DFT results

| Compound | Case | Theory | Remark | Result |
|---|---|---|---|---|
| B at the (10-11)[1-210] symmetric tilt grain boundary of hcp Ru | substitutional at the most compressed Ru site, one solute per 0.66 nm² | r²SCAN | this method missed its lab check | segregation energy relative to an interstitial site in bulk Ru (negative = favorable segregation) -0.14 eV |
| O solute at the Ru(0001)∥BLG coincidence-lattice interface | 1 solute per 0.82 nm², 13:16 surface-cell coincidence, twist 13.9°, graphene strain -1% and -1% | RPBE+D4 | not checked against measurements; an idealized interface, with no sites tried inside the graphene | segregation energy from interstitial solution in bulk ruthenium to the energetically most favourable site (negative if bound) -3.20 eV |
| O at the coincidence interface of Ru(0001) with N-terminated TiN(111) | one solute atom per 1.01 nm², matched at 16:13 surface cells, rotated by 13.9°, TiN strained by 0.3% and 0.3% | r²SCAN | not checked against measurements; an idealized interface, with no sites tried inside the TiN | segregation energy from interstitial solution in bulk ruthenium to the energetically most favourable site (negative if bound) -2.00 eV |
| C at the coincidence boundary between Ru (0001) and WC-prototype TaN (0001) terminated by N | one solute per 1.01 nm² of interface, lattice-matched at 16:13 surface cells with a 13.9° twist, mismatch strain of 2.2% and 2.2% taken up by TaN | PBEsol | not checked against measurements; an idealized interface, with no sites tried inside the TaN | segregation energy from interstitial solution in bulk ruthenium to the energetically most favourable site (negative if bound) -0.60 eV |
| B at the coincidence interface of Ru(0001) with Al-terminated α-Al2O3(0001) | one solute per 0.76 nm² of interface, lattice-matched at 3:1 surface cells with a 30° twist, mismatch strain of -1.6% and -1.6% taken up by Al2O3 | RPBE | not checked against measurements; an idealized interface, with no sites tried inside the Al2O3; the cell's two interfaces act on each other across the thin layer; a lower structure may exist | segregation energy from interstitial solution in bulk ruthenium to the energetically most favourable site (negative if bound) -0.32 eV |
| H at the Ru(0001)/N-terminated wurtzite AlN(000-1) coincidence interface | most stable interstitial site, one solute atom per 0.76 nm², matched at 4:3 surface cells, rotated by 30°, AlN strained by 0.5% and 0.5% | r²SCAN | not checked against measurements; an idealized interface, with no sites tried inside the AlN | segregation energy relative to an interstitial site in bulk Ru (negative = favorable segregation) -0.07 eV |
| N dopant at the coincident-lattice interphase boundary between Ru(0001) and body-centred cubic Ta(110) | one impurity atom per 0.76 nm², near-coincidence match of 6:5 surface cells, in-plane rotation 19.5°, misfit accommodated by straining the tantalum 0.2% and -1.8% | PBEsol | not checked against measurements; an idealized interface, with no sites tried inside the Ta | segregation energy from interstitial solution in bulk ruthenium to the energetically most favourable site (negative if bound) -3.61 eV |
| Ru(0001)/β-Si3N4(0001) CSL heterointerface containing C | one solute per 1.58 nm² of interface, lattice-matched at 25:3 surface cells with a 30° twist, mismatch strain of 2.6% and 2.6% taken up by Si3N4 | PBEsol | not checked against measurements; an idealized interface, with no sites tried inside the Si3N4 | segregation energy from interstitial solution in bulk ruthenium to the energetically most favourable site (negative if bound) -1.19 eV |
| H at the coincidence interface of Ru(0001) with O-terminated α-quartz SiO2(0001) | substituting for Ru 1.8 Å from the interface plane, one solute atom per 0.82 nm², matched at 13:4 surface cells, rotated by 13.9°, SiO2 strained by -0.9% and -0.9% | r²SCAN | not checked against measurements; an idealized interface, with no sites tried inside the SiO2; the solute relaxes over 1 Å off that site | segregation energy relative to an interstitial site in bulk Ru (negative = favorable segregation) -0.08 eV |